First-principles data

Formula  Symmetry  Case  Method  Remark  Result
ZrN (zirconium nitride)  Fm-3m  unsupported 3.04-nm-thick nanosheet with (111) faces, made, 23 atomic layers, Zr-terminated on both sides, competing magnetic state with local moments up to 0.25 μB, totaling 0 μB  PBEsol on rescaled r²SCAN geometries  functionals differ widely on its moments  relative energy per cell of 23 atoms (reference spin state: largest moment 0.08 μB, sum of moments 0 μB) 0.001 eV
monoclinic zirconium dioxide  P21/c  Nb at the Zr position, charge -1, spin 1, about C1 symmetry, nucleus: Nb with 7 O at 2.11 to 2.28 Å, part of the defect and with the most spin  HSE  -  spin-up minus spin-down electron count in the atom's Voronoi cell 1.469 electrons; integrated s spin density inside the atomic PAW sphere 0.009 electrons; p-orbital spin population in the atom's PAW sphere 0.013 electrons; integrated d spin density inside the atomic PAW sphere 1.402 electrons